Computed values

PBEsol on HSE06 geometries predicts that Ir in an interstitial position in α-Al2O3 (R-3c, rhombohedral) (charge -2, spin 1/2, about C1 symmetry, nucleus: Al with 6 O at 1.84 to 1.99 Å, 4.37 Å from the atom with the most spin) (remark: a lower, rearranged state exists) has a quadrupole coupling eQVzz/h of ²⁷Al of -4.58 MHz and a net spin on the atom (in its Voronoi cell) of 0.013 electrons.

HSE06 hybrid DFT gives a Ca substitutional on Al neighboring a Ca substitutional on Al in wurtzite AlN (charge 0, spin 1, about C1 symmetry, nucleus: Al with 4 N at 1.86 to 1.90 Å, 3.81 Å from the atom with the most spin) a quadrupole coupling eQVzz/h of ²⁷Al of 6.16 MHz, a field-gradient asymmetry η of 0.81, a net spin on the atom (in its Voronoi cell) of -0.004 electrons, a net s spin on the atom (in its PAW sphere) of -0.003 electrons, a net p spin on the atom (in its PAW sphere) of -0.006 electrons and a net d spin on the atom (in its PAW sphere) of 0.003 electrons.